RPBE on rescaled r²SCAN geometries run on Rh (space group Fm-3m), free-standing 0.38 nm thick (100) film, 2 atomic layers (remark: functionals differ widely on its moments) finished: highest atom-resolved magnetic moment = 0.41 μB, signed sum of atomic magnetic moments in the 2-atom cell = 0.82 μB
LAK on r²SCAN geometries run on amorphous indium gallium oxide with an atomic In:Ga ratio of 2:1, O atom (bonded to 3 In and 1 Ga; 2.44 Å from the defect) at interstitial H (charge +1; as a hydroxyl; nearest metals In at 2.5 Å, In at 2.6 Å, Ga at 2.6 Å, In at 2.6 Å and In at 2.7 Å) (remark: such values missed their lab check; a learned potential made the glass) finished: ¹⁷O quadrupolar coupling constant C_Q = 1.65 MHz
r²SCAN + T-matrix and Boltzmann transport run on GaInZnO4 (space group No. 160), iron incorporated on the zinc sublattice (FeZn), ordered cell, q = +2, 4 unpaired spins, no phonon-electron scattering, n_def = 1e20 cm⁻³, 300 K, BTE-RTA (remark: this method missed its lab check on dopants that give free carriers; the defect's scattering is probably a little low; leaves out scattering by the defect's spin or reorientation; the real, disordered material conducts heat much less well) finished: vibrational frequency below which modes carry 50% of the phonon heat flux = 1.5 THz, phonon mean free path Λ corresponding to a normalized cumulative thermal conductivity of 50% = 240 nm
PBEsol + Boltzmann transport with a constant mean free path run on Sn2Ni4Ca (space group No. 140), r2SCAN-relaxed structure (remark: the same calculation in r2SCAN missed its lab check; so anisotropic that a polycrystal's value can lie far from the mean) finished: Hall carrier concentration nH at 295 K (from the magnitude of the mean RH) = 2.55 ×10²² cm⁻³, carrier Hall mobility normalised to a mean free path of 1 nm at 295 K = 1.56 cm²/(V s)
rev-vdW-DF2 run on Ni-doped Ru(10-10) (one substitutional dopant, site 3.0 Å below the surface) finished: Ni height above the topmost atoms of the clean surface = -3.03 Å, off-centre displacement of the nickel atom = 0.03 Å, distance from the nickel atom to its nearest ruthenium neighbor = 2.64 Å, Bader net atomic charge Q(Ni) = 0.03 e, maximum atomic displacement d_max in the host = 0.03 Å
r²SCAN molecular dynamics run on graphite (0001) substrate, one impact of a neutral 66 eV Ar atom, incident along the normal, on a line that passes 0.70 Å from C at the top and 0.72 Å from C at the top, slab at 0 K (remark: one trajectory, not a mean) finished: maximum penetration depth of Ar below the topmost surface atom (negative if above it) = 2.63 Å, minimum over time of the distance from the projectile to the nearest C atom = 1.33 Å, max. recoil energy (target C atoms) = 11.51 eV
DFT-r2SCAN run on monoclinic HfO2 (space group No. 14), hydrogen interstitial defect adjacent to a hydrogen interstitial defect (H_i–H_i), ground-state configuration in each charge state (remark: not checked against measurements) finished: algebraically smallest eigenvalue of Pij, the elastic dipole tensor, in the 0 charge state (positive if the crystal expands) = 3.6 eV, intermediate eigenvalue of the elastic dipole tensor in charge state 0 (positive for lattice expansion) = 4.6 eV, largest eigenvalue of the defect force-dipole tensor at charge 0 (positive when the defect expands the lattice) = 7.2 eV
r²SCAN+rVV10 run on amorphous WO3 with an OH density of 4.1 nm⁻², as a model of native W oxide, HfCl4 adsorbed on a full inhibitor layer of acetic acid (bound by AcOH + OH* → C2H3O2* + H2O; 3.4 per nm²), surface cell area 1.46 nm² (remark: one patch of a glass that a learned potential made) finished: d(Hf_ads–O_surf), shortest = 2.28 Å, shortest distance from the molecule's Hf to an inhibitor's O = 2.27 Å, height of the precursor's Hf relative to the undisturbed layer's topmost non-H atom = -0.2 Å, Bader net charge of the adsorbate = -0.05 e
DFT (LDA) run on anatase cell of 8 TiO2 units with lanthanum replacing 1 of the titanium atoms and 1 Li in the interstices, lowest in energy of the arrangements tried, cell shape and volume relaxed, space group P1, parent anatase cell axes with a ≤ b (remark: the same calculation in r2SCAN+rVV10 missed its lab check; the cell is polar, so this may be a frozen ferroelectric's response) finished: soft phonon frequency for polarization along a = 232 cm-1, soft-mode wavenumber along b = 209 cm-1, soft-mode frequency along the c axis = 274 cm-1, proportion of the ionic dielectric response along a arising from the soft phonon = 0.15, proportion of the ionic dielectric response along b arising from the soft phonon = 0.25, c-axis soft-mode contribution normalized to the c-axis ionic dielectric constant = 0.11
harmonic transition-state theory on r²SCAN+rVV10//rev-vdW-DF2 run on dissociation of adsorbed SiH2N(CH3)2 into adsorbed SiHN(CH3)2 and an adsorbed H atom on Si-terminated IrSi(011) (axes b < a < c) (remark: the same calculation in rev-vdW-DF2 missed its lab check on barriers) finished: log10 of the forward rate constant in s⁻¹ at 200 °C = 7.2, log10 of the forward rate constant in s⁻¹ at 300 °C = 8.2, log10 of the forward rate constant in s⁻¹ at 400 °C = 8.9, 300 °C reverse rate constant per site at unit coverages, log10(k/s⁻¹) = 5.5
r²SCAN+rVV10 on rev-vdW-DF2 geometries run on Si(111), with one H on each top Si atom, ordered monolayer of the alkyne C10H18 (Si-H* + R-C≡CH → Si-CH=CHR*, R = octyl), 5.21 molecules per nm², 2 per cell (remark: not checked against measurements) finished: ΔE_rxn per molecule (vs uncoated surface + gas, negative if favourable) = -2.39 eV
HSE06 on r²SCAN geometries run on amorphous indium zinc oxide with an atomic In:Zn ratio of 1:5, O atom (bonded to 1 In and 3 Zn at 2.01 to 2.10 Å), non-defective cell, melt-quench realization 2 (remark: such values missed their lab check; a learned potential made the glass) finished: ¹⁷O quadrupolar coupling constant C_Q = 3.35 MHz
transition-state theory on HSE06-D3(BJ)//r²SCAN+rVV10 run on amorphous SiO2 with 4.1 F per nm², reaction HfCp(NMe2)3 → Hf(C5H5)(NMe2)2* + NMe2* (opening one of the surface's Si-O bonds; HfCp(NMe2)3 = (cyclopentadienyl)tris(dimethylamido)hafnium), 1.45 nm² cell, gas at 10 Pa (remark: r2SCAN+rVV10 missed its lab check on sticking probabilities; one patch of a glass that a learned potential made; the product can fall back, so it assumes a further step that takes 1 s; the slab has a lower form; with estimated vibrations) finished: log10(r_net / s⁻¹) per site at 150 °C, competing reactions neglected = 1.3, log10(r_net / s⁻¹) per site at 250 °C, competing reactions neglected = -2.4, log10(r_net / s⁻¹) per site at 350 °C, competing reactions neglected = -4.9, log10(r_net / s⁻¹) per site at 450 °C, competing reactions neglected = -6.8
rev-vdW-DF2 run on (0001)-oriented α-Al2O3 with a hydroxylated surface (15.3 bridging OH sites/nm²), band of the rock of SiH3 bonded to O (the lower in wavenumber of 2 such; one mode per cell) at the reacting site after the step O-H* + SiH3(NSi2H6) → O-SiH3* + disilazane, 1.4 nm² surface cell (remark: not checked against measurements; the product may have lower forms) finished: surface-normal component of the infrared intensity per cell = 0.0 km/mol
rev-vdW-DF2 run on breakdown of Al(C2H5)3 already adsorbed on Al/Co-terminated CoAl(110) into Al(C2H5)2* and C2H5* (remark: this method missed its lab check; no saddle, as the path falls straight to the products; the top lies below the separated reactants or products) finished: proposed-path barrier height above the adsorbed initial state = -0.06 eV, highest energy on the proposed pathway, relative to the vapour-phase reactant = -1.75 eV
DFT-PBEsol run on Ni3Si (space group Pm-3m), Si on Ni's site paired with one Ni vacancy (remark: the same calculation in r2SCAN missed its lab check on diffusion in compounds) finished: diffusion barrier = 1.03 eV, Q (formation plus migration), stoichiometric crystal at 300 °C = 3.66 eV
RPBE on rescaled PBEsol geometries run on W (space group No. 229), [1-10]-oriented step edge on the (110) face, non-reconstructed, one atomic layer in height (remark: not checked against measurements; not resolved from the numerical error) finished: step-step repulsion strength A (energy per length A/w² at step spacing w) = -112 meV Å
TASK run on interstitial H atom near the interface of a HfO2 layer on Si(001), 0.9 Å into the Si from interface 1, the upper (001) face of Si against HfO2, bonded to 1 O at charge +1, bonded to 1 Si at charge -1 (remark: one site in one model; its depth differs with its charge; the same calculation in HSE06 missed its lab check) finished: effective electron correlation energy, U_eff, of the defect in charge state 0 = -1.98 eV
optB88-vdW//r²SCAN+rVV10 run on pristine Cu(111), reaction C6H6 → C6H5* + H* (by C-H scission), surface cell area 0.88 nm² (remark: not checked against measurements) finished: reaction energy with the products still adsorbed, referenced to the separated reactants = 0.46 eV
DFT-PBEsol run on zinc-blende GaAs, iron incorporated on the gallium sublattice (FeGa), neutral defect with 5 unpaired electrons (remark: its small supercell probably lowers the symmetry) finished: on-site force constant of Fe along the softest direction = 9.3 eV/Å², on-site force constant of Fe along the intermediate principal axis = 9.4 eV/Å², Fe self-force constant along the stiffest principal axis = 9.4 eV/Å²
ωB97M-V//ωB97X-D3(BJ) run on gaseous Mo(OH), name: hydroxomolybdenum finished: Mo 5s contribution to the orbital from which the electron is removed in vertical ionisation = 63 %, Mo 4d contribution to the orbital from which the electron is removed in vertical ionisation = 28 %, vacated-MO fraction outside the free atoms' occupied AO shells (vertical ionization) = 5 %, RMS radius of the vertically ionized orbital = 1.8 Å
DFT-r2SCAN run on amorphous 1:1:2 indium-gallium-zinc oxide, O atom (bonded to 2 Ga and 1 Zn; 2.93 Å from the defect) at interstitial H (charge -1; as H on metal; nearest metals Zn at 1.8 Å, In at 1.9 Å, Zn at 2.9 Å, Ga at 3.0 Å and Zn at 3.2 Å) (remark: such values missed their lab check; a learned potential made the glass; usually not the lowest form at this charge) finished: ¹⁷O quadrupolar coupling constant C_Q = 4.80 MHz, quadrupolar asymmetry = 0.43
rev-vdW-DF2 run on SiF2I adsorbed on Si-terminated TaSi2(10-12) (remark: this method missed its lab check) finished: ΔE_form (ref. HF(g), SiH4(g), HI(g), H2(g)) = -4.20 eV
RPBE on r²SCAN geometries run on an extra Rh atom in amorphous W2N, relaxed from the largest voids, mean over sites (remark: not checked against measurements; a learned potential made the glass; the glass settled further at some sites) finished: heat of solution relative to bulk Rh = -0.06 eV
transition-state theory on optB88-vdW//r²SCAN+rVV10 run on amorphous Ta2O5 with 4.7 OH per nm², MoCl5 adsorbed on a full inhibitor layer of (dimethylamino)trimethylsilane (bound by SiMe3(NMe2) + H* → SiC3H9* + C2H7N; 3.9 per nm²), 1.27 nm² cell, gas at 10 Pa (remark: not checked against measurements; one patch of a glass that a learned potential made; the slab has a lower form; with estimated vibrations) finished: log10 θeq of the intact molecule at 400 °C, neglecting reactions = -8.2
r²SCAN on HSE06 geometries run on w-AlN, native nitrogen interstitial adjacent to a hydrogen interstitial defect (N_i–H_i), charge -1, spin 1/2, about Cs symmetry, nucleus: N with 4 Al at 1.76 to 1.94 Å and 1 N at 2.00 Å, part of the defect and with the most spin (remark: this charge is never the stable one) finished: ¹⁴N nuclear quadrupole coupling constant = 3.38 MHz, Voronoi spin population of the atom = 0.563 electrons
DFT-PBEsol run on monoclinic P21/c ZrO2 co-doped with In (3.12%) and Ta (3.12%) on the cation sublattice, 0 GPa, Zr30InTaO64 quasirandom supercell, single configuration (remark: not checked against measurements) finished: energy referenced to the polar Pca21 structure = -49.9 meV per formula unit
DFT (LDA) run on rutile-phase TiO2 with 1 magnesium substituted for titanium and 1 interstitial magnesium for every 8 formula units, lowest-energy arrangement identified, zero stress, space group P1, ideal rutile cell setting with a ≤ b (remark: not checked against measurements; undoped rutile TiO2 comes out much too soft; includes local shifts around the defects) finished: site-averaged Ti polar displacement δa = 0.059 Å, average polar displacement of Ti along b = 0.059 Å, average polar displacement of Ti along c = 0.016 Å, polarization P from ionic displacements and formal charges = 9.6 μC/cm2
r²SCAN+rVV10 run on otherwise H-covered Ge(110), band of the antisymmetric deformation of GeH3 bonded to Ge (2 modes per cell) at the reacting site before the step GeH3* → GeH* + H2(g) (at two bonded surface atoms (Ge-GeH3 and Ge-H)), 1.4 nm² cell finished: harmonic frequency ω of the band's lowest-frequency mode = 873 cm-1, highest harmonic frequency in the band = 879 cm-1
RPBE run on homoepitaxial Mo adatom at a close-packed step of Mo(110), In solute atoms sitting in every other site of the step edge (remark: the adatom is metastable, as it's lower once it enters or rearranges the surface; the added element's arrangement is assumed) finished: adatom energy at the step bottom relative to the terrace = -0.516 eV
LAK on r²SCAN geometries run on amorphous Ga2O3 (a-Ga2O3), Ga atom (neighbours O at 1.85, 1.89, 1.91 and 2.28 Å; H at 1.59 Å; nearest metal Ga at 2.91 Å; 1.59 Å from the defect) at an O vacancy holding one H (charge +1; as H on metal; the missing O was bonded to 3 Ga; nearest metals Ga at 1.8 Å, Ga at 2.0 Å, Ga at 2.3 Å, Ga at 3.1 Å and Ga at 3.2 Å) (remark: such values missed their lab check; a learned potential made the glass) finished: ⁷¹Ga C_Q = -19.6 MHz, quadrupolar asymmetry = 0.19
LDA on r²SCAN geometries run on ZnS (space group No. 216), γ-line for a rigid shift of 1/6[11-2] on the (111) plane, slip between the narrowly spaced planes (glide set), biaxial in-plane strain of −2% (remark: not checked against measurements) finished: unstable stacking fault energy γ_usf with relaxation only normal to the slip plane = 955 mJ/m², GSFE at full slip (normal relaxation only) = 7.7 mJ/m²